Computed values

| formula | symmetry | functional | unscreened Drude plasma energy [eV] | energy of the lowest plasmon mode [eV] | plasmonic FOM (−Re ε/Im ε) at 633 nm | solar absorptance of an opaque sample [%] | T$_{vis}$ of a 10 nm film [%] | average interband contribution to Im(ε) in the 800–2500 nm range |
|---|---|---|---|---|---|---|---|---|
| HoTl$_3$ | Pm$\bar{3}$m, no. 221 | DFT-r2SCAN | 6.60 | 10.85 | 1.1 | 23 | 24 | 50 |